Computed values

compound; system; method; remark; result
Ru atom dissolved interstitially in amorphous Zr2Al2O7; charge +1, mean over cells' lowest sites; DFT (r2SCAN); a learned potential made the glass; "electrons lost by Ru according to Bader charge analysis 0.67 e; total spin moment M_tot 1 μB"
(OH + H)/Si(100)-(2×1) (one pair per dimer, all OH on one side of the row); "surface Si atom (bonded to H and 2 Si, and to C of the adsorbate; 1.4 Å below the adsorbate-free surface's top heavy atom) beside reacted butanal (inserted into a surface Si-Si bond), coverage 0.85 per nm²"; HSE06 ΔSCF on r²SCAN+rVV10 geometries; other products may be lower; "Si 2p3/2 core-electron binding energy (CEBE) from the adsorbate-free substrate's vacuum level on a scale anchored to one measured line 104.01 eV; Si 2p3/2 binding energy shift relative to the substrate peak 0.33 eV"